- C in Fd-3m, -1.2% uniaxial strain along [111]: LDA calculated energy gap 4.14 eV [measured: unstrained C (diamond, Fd-3m): band gap 5.4 eV (298 K)]